Calculated properties

Within transition-state theory on r2SCAN+rVV10, the reaction O-AlMe2* + N2O → O-AlMe(OMe)* + N2 (oxidant's insertion; following O-H* + AlMe3 → O-AlMe2* + CH4; the grafted Al is bonded to one O and one OH of the surface) on α-cristobalite SiO2(101) terminated by 4.9 non-geminal single silanol groups per nm² (1.63 nm² surface cell) (remark: not checked against measurements) is found to have a log10 of the reaction rate per free site in s⁻¹ from the gas at 1 Torr and 100 °C of -15.2, a log10 of the reaction rate per free site in s⁻¹ from the gas at 1 Torr and 200 °C of -11.3, a log10 of the reaction rate per free site in s⁻¹ from the gas at 1 Torr and 300 °C of -8.7, a log10 of the reaction rate per free site in s⁻¹ from the gas at 1 Torr and 400 °C of -6.9, a log₁₀ of the first-order rate constant for reaction from the adsorbed state, in s⁻¹, at 100 °C of -9.1 and a log₁₀ of the first-order rate constant for reaction from the adsorbed state, in s⁻¹, at 200 °C of -4.4.
Within transition-state theory on rev-vdW-DF2//r2SCAN+rVV10, the reaction GeH2(g) + H* → GeH3* (insertion in a surface bond) at a surface Si atom at a step's edge on stepped H-covered Si(001)-(2×1) with SB steps of the nonrebonded type (4.73 nm² surface cell) (remark: not checked against measurements) is found to have a log10 of the reaction rate per free site in s⁻¹ from the gas at 1 Torr and 800 °C of 4.4, a log10 of the reaction rate per free site in s⁻¹ from the gas at 1 Torr and 1000 °C of 4.1, a log₁₀ of the first-order rate constant for reaction from the adsorbed state, in s⁻¹, at 400 °C of 10.2, a log₁₀ of the first-order rate constant for reaction from the adsorbed state, in s⁻¹, at 600 °C of 10.7, a log₁₀ of the first-order rate constant for reaction from the adsorbed state, in s⁻¹, at 800 °C of 11.0 and a log₁₀ of the first-order rate constant for reaction from the adsorbed state, in s⁻¹, at 1000 °C of 11.2.
The reaction Ge2H6(g) + H* → GeH3* + GeH4(g) (exchange with a surface group; the molecule's Ge atom gives one of its own H atoms to the leaving group, and takes the surface's) at a surface Ge atom on H-covered Ge(110) (1.36 nm² cell) was studied in transition-state theory on HSE06-D3(BJ)//r2SCAN+rVV10 (remark: not checked against measurements), where its log10 of the reaction rate per free site in s⁻¹ from the gas at 1 Torr and 300 °C equals -7.6, its log10 of the reaction rate per free site in s⁻¹ from the gas at 1 Torr and 400 °C equals -6.0, its log10 of the reaction rate per free site in s⁻¹ from the gas at 1 Torr and 500 °C equals -4.8, its log₁₀ of the first-order rate constant for reaction from the adsorbed state, in s⁻¹, at 300 °C equals -0.1, its log₁₀ of the first-order rate constant for reaction from the adsorbed state, in s⁻¹, at 400 °C equals 1.9 and its log₁₀ of the first-order rate constant for reaction from the adsorbed state, in s⁻¹, at 500 °C equals 3.3.
Within transition-state theory on HSE06-D3(BJ)//r2SCAN+rVV10, the etch step (*N)2(*NH)SnF + HF(g) → (*N)2SnF2···*NH2 (HF adding across the Sn-N back bond (to *NH); Sn in place of the reacting Si atom) on (0001)-oriented β-Si3N4 covered by NH2 and NH species at respective areal densities of 6.0 and 6.0 per nm² (1.50 nm² surface cell) (remark: r2SCAN+rVV10 missed its lab check on barriers; the saddle may be that of another motion) is found to have a log10 of the reaction rate per free site in s⁻¹ from the gas phase at 1 Torr and 250 °C of 1.7, a log10 of the reaction rate per free site in s⁻¹ from the gas phase at 1 Torr and 600 °C of 1.9, a base-10 logarithm of the first-order rate constant in s⁻¹ for reaction of the adsorbed reactant at 25 °C of -0.5, a base-10 logarithm of the first-order rate constant in s⁻¹ for reaction of the adsorbed reactant at 250 °C of 4.9 and a base-10 logarithm of the first-order rate constant in s⁻¹ for reaction of the adsorbed reactant at 600 °C of 7.8.